Computed values

| Crystal | Space group | Functional | Calculated direct band gap [eV] |
|---|---|---|---|
| Bi$_{6}$Cr$_{2}$O$_{15}$ | Ccc2 | HSE06 | 3.38 |